With BEEF-vdW on rev-vdW-DF2 geometries, we obtain for an ordered monolayer of the phosphonic acid C8H19O3P (R-PO(OH)2 → RPO3H* + H*, R = octyl, H* on a surface anion) on bare m-HfO2(001) surface (coverage 3.79 molecules nm⁻², 1 per surface cell) (remark: this kind of calculation missed its lab check; such changes were mostly too negative) a work function change upon coating (vacuum level shift, no band bending) of -1.46 eV.

With PBEsol on rescaled r²SCAN geometries, we obtain for a self-supporting film (orientation (110), thickness 1.12 nm) of Mo (space group Im-3m) (5 atomic layers thick, top surface covered by an ordered nitrogen overlayer at 7.1 atoms nm⁻²) a DOS(E_F) normalised by the number of atoms in the conductor of 0.650 states/(eV atom).

Calculations on a surface Ir atom (bonded to O and 9 Ir, and to Zn of the adsorbate; 1.2 Å below the adsorbate-free surface's top heavy atom; one of 3 alike) beside reacted ZnEt2 (split into C2H5Zn (on Ir) and C2H5 (on Ir)) on Ir(111), with a quarter layer of O in fcc hollows (2×2) (coverage 0.98 per nm²) with r²SCAN on r²SCAN+rVV10 geometries (remark: other products may be lower) yield a ground-state QTAIM charge of Ir of 0.13 e and a Bader charge on Ir in the core-hole state, including the charge of the hole of -0.03 e.

Calculations on subsurface interstitial B under the Ta(110) surface (1.6 B atoms/nm², most stable site 2.15 to 4.3 Å deep) with BEEF-vdW on rescaled rev-vdW-DF2 geometries (remark: the same calculation in rev-vdW-DF2 missed its lab check on pure metals) yield a ΔE_abs for BH3(g) → B(abs) + 3/2 H2(g) (negative if exothermic) of -0.84 eV and a relative energy (on-surface boron taken as zero) of 0.13 eV.

With ωB97M-V//ωB97X-D3(BJ), we obtain for the gas-phase dissociative electron attachment e⁻ + SbH2(NHMe) → SbH2⁻ + NHMe (remark: not checked against measurements) a thermochemical threshold at 0 K of 0.96 eV.

With r²SCAN, we obtain for an O atom (of a hydroxyl; neighbours Zn at 1.91 Å (which has 4 O), Zn at 2.03 Å (4 O); H at 1.005 Å; 1.0 Å from the defect) at interstitial H (charge -1; as a hydroxyl; nearest metals Zn at 2.4 Å, Zn at 2.4 Å, Ga at 2.6 Å, In at 2.9 Å and In at 3.5 Å) in amorphous InGaZnO4 of low density (5.24 g/cm³) (remark: such values missed their lab check; a learned potential made the glass; it may ionize in a larger cell; metals trap two of the electrons, and in HSE06 such forms are almost never as stable as charge +1) a ¹⁷O quadrupole coupling constant (C_Q) of 4.63 MHz and an asymmetry parameter η of the electric field gradient tensor of 0.65.

Calculations on the aqueous-phase reaction of F⁻/NH4⁺ with the low-k OSG model cluster SiF3–CH3 that breaks the Si–C bond (associative reaction path, 1 M etchant as a preformed complex, 3 added explicit waters) with LC-ωPBE-D3(BJ)/SMD//B3LYP-D4 (remark: this method missed its lab check) yield a ΔG of the product complex vs. separated reactants (25 °C) of -96.9 kJ mol⁻¹.

With rev-vdW-DF2, we obtain for the reaction SiH2N(CH3)2* → N(CH3)2* + SiH2* on W(110) (remark: not checked against measurements) a reaction energy relative to isolated adsorbed species, without coadsorbate interactions of -0.30 eV.